HSE06 predicts that Ru substituting for Rh (next to 1 Mn, 5 Rh and 8 Ti) in Ti-Mn-Rh compound Ti4MnRh3 (P4/mmm, #123) (1 out of 12) (remark: doubtful: the cells may differ in a second way, such as a distortion that only some of them made, so their differences needn't come from the stated change) has a mean density of states in a window of roughly ±0.4 eV centred on E_F of 0.598 states/eV per atom.
r2SCAN predicts that O substituting for N (site 4 of 4) in titanium vanadium nitride (Ti5VN3) (Cmmm, #65) (1 out of 12) has a mean density of states in a window of roughly ±0.4 eV centred on E_F of 0.526 states/eV per atom.